| formula | space group | system | method | calculated minimum direct band gap [eV] |
|---|---|---|---|---|
| ordered Cs0.5Rb0.5CaP | P4mm, tetragonal | - | RS-DDH | 2.817 |
| ordered TiPtS3Te0.5Se0.5 | Cm, monoclinic | - | PBEsol0 | 1.805 |
| KLiSe | P4/nmm | - | WC | 2.554 |
| Pt2Cu2AsPS4 | Cm, monoclinic | at 4 GPa | HISS+SOC | 1.771 |